Calculated properties

Crystal, Space group, Case, Functional, Result
rhombohedral TiZrN2, R-3m, spin-orbit: if heavy, r2SCAN meta-GGA, "phonon-limited resistivity at 300 K along the best direction in r2SCAN, with any correction for spin-orbit coupling 19.06 μΩ cm; ratio of the highest to the lowest resistivity by direction in r2SCAN, with any correction for spin-orbit coupling 1.06; phonon-limited resistivity at 77 K by Ziman's formula in r2SCAN, with any correction for spin-orbit coupling 1.81 μΩ cm; rise of the phonon-limited resistivity with temperature at 300 K in r2SCAN, with any correction for spin-orbit coupling 0.421 % per K; Drude lifetime of the electrons at 300 K in r2SCAN, with any correction for spin-orbit coupling 4.4 fs; plasma energy in r2SCAN, with any correction for spin-orbit coupling 7.46 eV"
LuAgMgTe3, P3m1, -, r2SCAN meta-GGA, volume 32 Å³/atom